{"formula": "Be2Hg5Te7", "sg": "Cm", "case": "neutral Hg vacancy defect (Vac_Hg) (site 4 of 5), 42-atom cell, μ_i = μ_i(pure element)", "xc": "PBEsol", "defect formation enthalpy ΔH_f [eV]": 0.92}
{"formula": "Mo2V", "sg": "I4/mmm", "case": "neutral C interstitial (C_i), 27-atom supercell, Mo-rich conditions", "xc": "PBEsol", "remark": "doubtful", "defect formation enthalpy ΔH_f [eV]": 0.27}
{"formula": "Ge6S3SeTe2", "sg": "Pm", "case": "neutral Ge vacancy (site 5 of 6), 24-atom cell, from the pure elements", "xc": "PBEsol", "defect formation enthalpy ΔH_f [eV]": 0.40}
{"formula": "TiNbPdZn", "sg": "P4mm", "case": "neutral Zn vacancy, 32-atom cell, from the pure elements", "xc": "HSE06", "remark": "doubtful: it includes the strain energy of another functional's geometry", "defect formation enthalpy ΔH_f [eV]": 2.03}
{"formula": "Cu7GaAl4", "sg": "P-1", "case": "neutral Al vacancy (next to 3 Al, 8 Cu and 1 Ga), 24-atom cell, from the pure elements", "xc": "PBEsol", "remark": "doubtful", "defect formation enthalpy ΔH_f [eV]": 1.05}
{"formula": "Nb3S8W", "sg": "Cm", "case": "neutral B interstitial (B_i), 36-atom cell, μ_i = μ_i(pure element)", "xc": "PET-OMAD-S (machine-learned potential)", "remark": "doubtful: it includes the strain energy of another functional's geometry", "defect formation enthalpy ΔH_f [eV]": 0.15}
{"formula": "Au5Pd5Sc2", "sg": "C2/m", "case": "neutral Au vacancy defect (Vac_Au) (next to 2 Au, 8 Pd and 2 Sc), 36-atom cell, μ_i = μ_i(pure element)", "xc": "HSE06", "remark": "doubtful: it includes the strain energy of another functional's geometry", "defect formation enthalpy ΔH_f [eV]": 1.59}
{"formula": "PtSn3Sr3", "sg": "P-1", "case": "neutral N interstitial (N_i), 28-atom cell, μ_i = μ_i(pure element)", "xc": "PBEsol", "defect formation enthalpy ΔH_f [eV]": 0.22}
{"formula": "Al2Hf3InNiRh2", "sg": "Cm", "case": "neutral Al vacancy defect (Vac_Al), 27-atom cell, μ_i = μ_i(pure element)", "xc": "PBEsol", "defect formation enthalpy ΔH_f [eV]": 3.07}
{"formula": "Hg7Se3Te4", "sg": "Cm", "case": "neutral Hg vacancy defect (Vac_Hg) (site 1 of 7), 42-atom cell, μ_i = μ_i(pure element)", "xc": "LDA", "remark": "doubtful: it includes the strain energy of another functional's geometry", "defect formation enthalpy ΔH_f [eV]": 1.90}
{"formula": "BiFeAl2O6", "sg": "R3", "case": "neutral Al vacancy (site 2 of 2), 40-atom cell, from the pure elements", "xc": "HSE06", "remark": "not the ground state; doubtful: it includes the strain energy of another functional's geometry", "defect formation enthalpy ΔH_f [eV]": 11.39}
{"formula": "Co4ScZn", "sg": "F-43m", "case": "neutral Zn vacancy defect (Vac_Zn), 24-atom cell, μ_i = μ_i(pure element)", "xc": "HSE06", "remark": "doubtful: it includes the strain energy of another functional's geometry", "defect formation enthalpy ΔH_f [eV]": 2.23}
{"formula": "BFe4Lu", "sg": "P6/mmm", "case": "neutral Lu vacancy defect (Vac_Lu) (20-fold site), 36-atom cell, μ_i = μ_i(pure element)", "xc": "PBEsol", "defect formation enthalpy ΔH_f [eV]": 5.26}
{"formula": "SrCo2Zn3", "sg": "P6/mmm", "case": "neutral Sr vacancy, 36-atom cell, from the pure elements", "xc": "vdW-DF2", "remark": "doubtful: it includes the strain energy of another functional's geometry", "defect formation enthalpy ΔH_f [eV]": 1.37}
{"formula": "CoMg2Zn3", "sg": "R-3m", "case": "neutral Mg-on-Zn antisite (Mg_Zn), 24-atom cell, μ_i = μ_i(pure element)", "xc": "SCAN", "remark": "doubtful: it includes the strain energy of another functional's geometry", "defect formation enthalpy ΔH_f [eV]": 0.64}
{"formula": "As5Ga4In2P", "sg": "Cm", "case": "neutral Ga vacancy defect (Vac_Ga) (site 3 of 4), 36-atom cell, μ_i = μ_i(pure element)", "xc": "r²SCAN+D3(BJ)-ATM", "defect formation enthalpy ΔH_f [eV]": 3.99}
{"formula": "GeN2OSi", "sg": "Pmm2", "case": "neutral O vacancy defect (Vac_O) (next to 2 Si), 40-atom cell, μ_i = μ_i(pure element)", "xc": "HSE06", "defect formation enthalpy ΔH_f [eV]": 5.56}
{"formula": "O6PbSc2Zr", "sg": "R3", "case": "neutral Sc vacancy defect (Vac_Sc) (site 2 of 2), 70-atom cell, μ_i = μ_i(pure element)", "xc": "r²SCAN+rVV10", "remark": "doubtful: it includes the strain energy of another functional's geometry", "defect formation enthalpy ΔH_f [eV]": 10.81}
{"formula": "Ba4Nb3O12Sc", "sg": "Im-3m", "case": "neutral O vacancy defect (Vac_O) (next to 1 Nb and 1 Sc), 40-atom cell, μ_i = μ_i(pure element)", "xc": "PBEsol", "defect formation enthalpy ΔH_f [eV]": 6.35}
{"formula": "NbSnY", "sg": "P4/nmm", "case": "neutral Nb-on-Y antisite (Nb_Y), 24-atom cell, μ_i = μ_i(pure element)", "xc": "PBEsol", "defect formation enthalpy ΔH_f [eV]": 1.63}
{"formula": "FeIrB", "sg": "Fdd2", "case": "neutral C interstitial, 24-atom cell, from the pure elements", "xc": "r2SCAN", "defect formation enthalpy ΔH_f [eV]": 2.09}
{"formula": "Ca5Zn2Sb", "sg": "Fmmm", "case": "neutral Zn vacancy (site 1 of 2), 32-atom cell, from the pure elements", "xc": "r²SCAN+SOC", "remark": "doubtful: it includes the strain energy of another functional's geometry", "defect formation enthalpy ΔH_f [eV]": 0.84}
{"formula": "Ir4ScY3", "sg": "P4/mmm", "case": "neutral Ir-on-Sc antisite (Ir_Sc), 32-atom cell, μ_i = μ_i(pure element)", "xc": "PBEsol", "defect formation enthalpy ΔH_f [eV]": 3.64}
{"formula": "In3La9N2", "sg": "P-3m1", "case": "neutral C interstitial (C_i), 28-atom cell, μ_i = μ_i(pure element)", "xc": "MS0", "remark": "doubtful: it includes the strain energy of another functional's geometry", "defect formation enthalpy ΔH_f [eV]": -1.08}